DFT results

formula; symmetry; case; theory; remark; result
gas-phase ion-pair formation e⁻ + GeH3(tBu) → GeH2(tBu)⁺ + H⁻ + e⁻; -; -; r2SCAN-D4//ωB97X-D3(BJ); not checked against measurements; 0 K thermochemical limit for the reaction 9.83 eV
otherwise H-covered 4H-SiC(0001); -; "reaction C2H4(g) → C2H4* (addition to dangling bonds; one C atom bonds to each site) at two neighbouring top atoms (bare Si and bare Si), 0.98 nm² cell"; RPBE//r2SCAN+rVV10; "not checked against measurements; its electronic state is in doubt"; ΔE_rxn from the separated reactants to the product -3.01 eV
the reaction IrF* → Ir* + F* on Ir(211) precovered with 7.3 CO per nm²; -; 1.09 nm² cell; r2SCAN+rVV10//rev-vdW-DF2; "the same calculation in rev-vdW-DF2 missed its lab check on clean surfaces' barriers; the layer rearranges into a higher form than its reference, and a lower one may exist; the layer has a lower arrangement that the search missed"; forward activation barrier from the adsorbed reactant 0.80 eV
hydroxylated m-ZrO2(-111) with 4.5 bridging OH/nm²; -; "bis(ethylcyclopentadienyl)ruthenium adsorbed on a full inhibitor layer of trimethoxy(propyl)silane (bound by Si(nPr)(OMe)3 + H* → SiC5H13O2* + CH4O; 2.3 per nm²), less one molecule per cell,, A = 1.33 nm², P = 10 Pa"; transition-state theory on ωB97M-V//r2SCAN+rVV10; "not checked against measurements; with estimated vibrations"; base-10 logarithm of the equilibrium fractional coverage of the intact adsorbate at 250 °C, without reactions -1.8
α-cristobalite SiO2(101) with 4.9 single silanols per nm²; -; "reaction O-Hf(NEtMe)3* + HCOOH → O-Hf(NEtMe)2(O2CH)* + HNEtMe (co-reactant's ligand exchange; following O-H* + Hf(NEtMe)4 → O-Hf(NEtMe)3* + HNEtMe; the grafted Hf is bonded to one O and one OH of the surface), 1.63 nm² cell"; transition-state theory on r2SCAN+rVV10; "this method missed its lab check on barriers; a higher saddle may lie on the way; a lower path may exist; the saddle may be that of another motion"; "log10 of the rate constant in s⁻¹ from the adsorbed state at 300 °C 7.8; log10 of the rate constant in s⁻¹ from the adsorbed state at 400 °C 8.5"
gas-phase dissociation InMe2(OSiH3)⁻ → InMe(OSiH3) + CH3⁻; -; -; ωB97M-V//ωB97X-D3(BJ); not checked against measurements; energy change on dissociation at 0 K 3.39 eV
CaNi2Zn3; P6/mmm; DFT-r2SCAN optimised crystal structure; r2SCAN + Boltzmann transport with a constant mean free path; "this method missed its lab check; may not be converged; so anisotropic that a polycrystal's value can lie far from the mean"; "apparent carrier concentration from the magnitude of the mean Hall coefficient at 295 K 5.14 ×10²² cm⁻³; Hall mobility μ_H at 295 K per nanometer of mean free path 0.986 cm²/Vs"
Rh; Fm-3m; under a constant hydrostatic pressure of 8 GPa, in tension along [100], other stresses relaxed, stress and strain counted from the hydrostatic state; RPBE; -; "tensile Cauchy stress σ at a strain of 1% 3.17 GPa; tensile Cauchy stress σ at a strain of 2.5% 7.76 GPa; tensile Cauchy stress σ at a strain of 5% 14.9 GPa; tensile Cauchy stress σ at a strain of 7.5% 21.1 GPa; tensile Cauchy stress σ at a strain of 10% 26.2 GPa"
antipolar orthorhombic Hf0.5Zr0.5O2 (Pbca) with 12.5 cat.% Gd, 6.25 cat.% Ce and charge-compensating oxygen vacancies (3.12% of O sites); -; fully relaxed, single Hf13Zr13Gd4Ce2O62 SQS; r2SCAN+rVV10; the antipolar phase is strongly distorted; "effective coordination of Ce atoms 7.5; mean bond length at Ce sites 2.320 Å; effective coordination of O atoms 3.4; mean bond length at O sites 2.162 Å"
gas-phase dissociation AlH(OEt) → Al(OEt) + H; -; -; PBE0-D3(BJ)//ωB97X-D3(BJ); not checked against measurements; bond strength (BDE, 0 K) 1.48 eV
InGaZnO4 (amorphous, quench rate = 3 K/ps); -; "O atom (bonded to 1 In, 1 Ga and 1 Zn; 2.48 Å from the defect) at interstitial H (charge -1; as H on metal; nearest metals Ga at 1.6 Å, Zn at 1.8 Å, Zn at 2.5 Å, Ga at 2.6 Å and Zn at 2.7 Å)"; HSE06 on r2SCAN geometries; "such values missed their lab check; a learned potential made the glass; usually not the lowest form at this charge"; ¹⁷O NMR quadrupolar coupling parameter C_Q 3.16 MHz
trinickel silicide; Pm-3m; V_Ni center; DFT-r2SCAN; "this method missed its lab check on diffusion in compounds; uses lower magnetic states in which it wasn't relaxed"; "diffusion energy barrier 1.11 eV; Q (formation plus migration), stoichiometric crystal at 300 °C 2.58 eV"
wurtzite GaN with La on 33.3% of the cation sites; -; (0001) film at -3% biaxial strain, one quasi-random Ga32La16N48 cell, single domain; r2SCAN+rVV10; functionals disagree widely; "clamped-ion e33 -1.06 C m⁻²; e33 (internal-strain contribution) 0.55 C m⁻²"
amorphous indium gallium zinc oxide (In:Ga:Zn = 2:1:2 in atomic ratio) with interstitial hydrogen; -; simulation cell of 161 atoms, sample ID 1; DFT-r2SCAN; "a learned potential made the glass; the activation energy is too high, to judge by measurements"; minimax barrier for long-range diffusion starting at the lowest-energy site, charge state +1 1.25 eV
OSG network (SiCOH) of composition Si30C10O55H30 with a third as many CH3 groups as silicon atoms; -; one N2 molecule, most stable site in a single supercell, center 3.42 Å from the nearest unperturbed host atom, shortest guest–host distance d(N–H) = 3.15 Å; r2SCAN on r2SCAN+rVV10 geometries; "not checked against measurements; the glass is a bond-switching model"; dissolution energy (referenced to the free gas, negative if favorable) -0.09 eV
an extra C atom in amorphous Ru50Ta50; -; in one cell, at the highest saddle of the easiest endless path, with nearby atoms Ta 2.07, Ta 2.12, Ta 2.17, Ta 2.19, Ru 2.20 Å away, without zero-point energy; DFT-r2SCAN; "not checked against measurements; for H in metallic glasses such barriers are mostly above the measured ones; a learned potential made the glass"; "activation energy of permeation (per atom, from diamond) 0.83 eV; diffusion activation energy E_D 1.61 eV"
NiAl; Pm-3m; free-standing 3.04 nm thick (110) film, 15 atomic layers, with 8.6 O atoms/nm² adsorbed in an ordered layer on the top face, 300 K, current along [1-10]; DFT-r2SCAN; not checked against measurements; "ballistic conductance per unit width for a Fermi level shift of -0.2 eV 21.8 G₀/nm; ballistic conductance per unit width for a Fermi level shift of -0.1 eV 22.9 G₀/nm; ballistic conductance per unit width for a Fermi level shift of +0.1 eV 23.5 G₀/nm; ballistic conductance per unit width for a Fermi level shift of +0.2 eV 24.3 G₀/nm"
hydroxylated bixbyite Y2O3(111), with 3.1 bridging OH per nm²; -; "surface O atom (bonded to 3 Y, and to Hf of the adsorbate; 0.5 Å below the adsorbate-free surface's top heavy atom) beside the adsorbed product of the step O-H* + HfCl4 → O-HfCl3* + HCl, coverage 0.52 per nm²"; PBEsol ΔSCF on r2SCAN+rVV10 geometries; "its lab check passed, but had no case like this; the product may have lower forms"; "oxygen 1s ionisation energy referred to the adsorbate-free surface's vacuum level after calibration against a single measured line 534.25 eV; O 1s CLS relative to the substrate component 1.10 eV"
gaseous Si(vinyl)3; -; name: trivinylsilicon; r2SCAN-D4//ωB97X-D3(BJ); not checked against measurements; "IP_vert 6.82 eV; adiabatic IP 6.23 eV; vertical EA 0.88 eV; AEA 1.13 eV; first VDE of the corresponding monoanion 1.76 eV"
Ga at the Σ9 (221)[1-10] symmetric tilt grain boundary in fcc Al; -; one solute atom per 0.96 nm²; DFT-r2SCAN; not checked against measurements; ΔE_seg,FS from substitutional bulk Al, minimum-energy site on either fracture surface, negative if bound -0.42 eV
bare Ru(0001) slab; -; "reaction [C4H10O3P]H* + Hf(OtBu)4 → [C4H10O3P]Hf(OtBu)3* + tBuOH (Hf(OtBu)4 = tetrakis(tert-butoxo)hafnium) at a full inhibitor layer of butylphosphonic acid (bound by BuPO3H2 → PC4H10O3* + ½ H2; 5.7 per nm²), 1.57 nm² supercell"; r2SCAN+rVV10; "not checked against measurements; from a constrained structure, not a true saddle; its electronic state is in doubt; the reference layer relaxed to a lower form"; "apparent barrier (transition state vs. separated reactants) 4.27 eV; activation energy E_a referenced to the adsorbed state 5.05 eV"
reaction Al(N(CH3)2)(CH3)* → Al(N(CH3)2)* + CH3* on Al/Sc-terminated Al3Sc(111); -; -; rev-vdW-DF2; this method missed its lab check; forward activation barrier from the adsorbed reactant 1.34 eV
one HF molecule on free-standing monolayer h-BN with a divacancy; -; in the van der Waals well; r2SCAN+rVV10; the molecule can also react with the sheet; "centre-of-mass distance to the sheet's mid-plane 2.59 Å; in-plane separation between the molecular center of mass (COM) and the center of the defect 0.71 Å; angle between the line from the molecule's F to its H and the normal that points away from the sheet 154 degrees; charge carried by the molecule according to Bader partitioning -0.06 e; smallest separation between hydrogen in the molecule and nitrogen in the sheet 1.81 Å; F-H bond length in the molecule 0.952 Å"
the second transition state in the aqueous cleavage of the Si-Cl bond of SiCl3-Cl by HF2⁻; -; "3 further explicit waters, etchant at 1 mol/L, associative path; at this point: Si-Cl breaks"; B3LYP-D4/C-PCM; -; "Si-Cl bond distance (bond to the leaving group) 2.754 Å; modulus of the imaginary frequency ω_i 143 cm^-1"
amorphous Al2O3 with 7.2 OH per nm²; -; "reaction O-H* + WF6 → O-WF5* + HF at a full inhibitor layer of bis(dimethylamino)dimethylsilane (bound by SiMe2(NMe2)2 + H* → SiC4H12N* + C2H7N; 1.8 per nm²), less one molecule per cell,, 1.11 nm² cell, gas at 10 Pa"; transition-state theory on optB88-vdW//r2SCAN+rVV10; "not checked against measurements; one patch of a glass that a learned potential made; other bonds change too; the slab has a lower form; with estimated vibrations"; "log k_b (base 10, backward reaction, s⁻¹) at 400 °C 0.3; Arrhenius activation energy of the gaseous product's desorption step, 400 °C 0.73 eV; base-10 logarithm of the product desorption rate constant in s⁻¹ at 400 °C 10.3"
Si-terminated C49-TiSi2(021) slab (cell edges a < c < b) with adsorbed CH3CC; -; -; rev-vdW-DF2; -; "minimum bond length from adsorbed-species carbon to surface silicon 1.89 Å; minimum bond length from adsorbed-species carbon to surface titanium 2.21 Å; longest carbon-carbon bond length in the adsorbate 1.51 Å; internal C-H bond length of the adsorbate 1.10 Å"
aqueous cleavage of the Si-C bond of Si(OH)3-CH=CH2 (a cluster model of a low-k film, as made or after a plasma) by OH⁻; -; 3 extra explicit H2O, [etchant] = 1 M, associative pathway; DLPNO-CCSD(T)/CBS//B3LYP-D4 plus ωB97M-V/SMD solvation; "this method missed its lab check; the change with temperature is unreliable; B3LYP-D4 and ωB97M-V disagree, so the saddle may be misplaced"; log10 of the pseudo-first-order Eyring rate constant per bond in s⁻¹ at 80 °C and 1 mol/L etchant -4.1
cleavage of cyclo[CH(SiH2)CHCHCHCH]* into C5H5* and SiH2* on the Si-terminated (10-11) facet of hexagonal-phase MoSi2; -; -; harmonic transition-state theory on RPBE//rev-vdW-DF2; no saddle was found on the path; "log10 of the forward rate coefficient in s⁻¹ at 200 °C 7.2; log10 of the forward rate coefficient in s⁻¹ at 300 °C 8.6; log10 of the forward rate coefficient in s⁻¹ at 400 °C 9.7; log10 of the site-normalized backward rate constant in s⁻¹ at unit coverages, 300 °C 7.3"
ordered In0.125Al0.875N; Cm; Au_Al center, alloy with ordered site occupancy, 4b crystallographic site with 4 adjacent nitrogen atoms, 1.90 Å away on average; DFT-HSE06; -; lowest stable defect charge state -2 e
polar Pca2₁ phase of ZrO2 with 6.25 cat.% Ce; -; (001) film, ε_xx = ε_yy = -1%, single SQS cell (Zr30Ce2O64); r2SCAN+rVV10; -; "effective coordination of Ce atoms 6.7; mean bond length at Ce sites 2.257 Å; effective coordination of Zr atoms 6.8; mean bond length at Zr sites 2.141 Å; effective coordination of O atoms 3.4; mean bond length at O sites 2.145 Å"
breakup of the free negative ion WOI2⁻ into WOI⁻ and I fragments; -; -; ωB97M-V//ωB97X-D3(BJ); "not checked against measurements; a ground state's spin is unsure"; energy change on dissociation at 0 K 3.44 eV
an isolated pair of neutral Y and Cs atoms; -; lowest electronic state found, head-on collision, by centre-of-mass energy; scalar-relativistic LDA; not checked against measurements; "turning-point distance for a collision energy of 1000 eV 0.705 Å; turning-point distance for a collision energy of 3000 eV 0.501 Å"